| compound | symmetry | theory | result |
|---|---|---|---|
| La4RhPTe2 | P2/m, No. 10 | r²SCAN+rVV10 | lanthanum 5d occupation number per atom 2.0; lanthanum 4f occupation number per atom 0.2; occupied La 4f band center relative to the Fermi level -2.26 eV; rhodium 4d occupation number per atom 8.4; occupied Rh 4d band center relative to the Fermi level -2.59 eV; phosphorus 3p occupation number per atom 3.8 |
| CaAg6Zn6 | Immm, No. 71 | r²SCAN | Ca 3d projected DOS at the Fermi level (states/eV per Ca atom) 0.45; Ag 4d projected DOS at the Fermi level (states/eV per Ag atom) 0.038; Zn 3d projected DOS at the Fermi level (states/eV per Zn atom) 0.006 |